Computed values

According to DFT (r2SCAN), CrRu5 (space group P-62m) has a calculated bandgap energy of 0.00 eV.